Crystal; Space group; Functional; V/N [Å³/atom]
AlLaMgY; P4/nmm; MACE-MPA-0 (machine-learned potential); 27.3